We ran N12 on Cr substituting for Sc in YScO3 (Pnma) (1 in 8) and found that its net magnetic moment of the simulation cell (spin only) is 3 Bohr magnetons and its maximum site-projected spin moment is 2.703 Bohr magnetons.
When a neutral Ba vacancy in Ba2SrReO6 (R-3) (30-atom cell) is calculated with r²SCAN+rVV10, the net magnetic moment of the simulation cell (spin only) is 0.917 Bohr magnetons and the maximum site-projected spin moment is 0.306 Bohr magnetons.
When a neutral hydrogen monovacancy (V$_{H}$) in BrH$_3$S (No. 160) (simulation box of 35 atoms) is calculated with rVV10, the net magnetic moment of the simulation cell (spin only) is 1 Bohr magnetons and the maximum site-projected spin moment is 0.238 Bohr magnetons.
We ran r2SCAN meta-GGA on substitutional gold on the nickel site (Au$_{Ni}$) (site 3 of 4) in Co$_3$Ni$_4$Pd (No. 160) (6.25% Au-doped) and found that its length of lattice vector a is 2.540 angstrom, its length of lattice vector c is 49.38 angstrom, its average bond length at the dopant site (12 nearest neighbors) is 2.560 angstrom and its relative variation of the volume per atom is 2.004 %.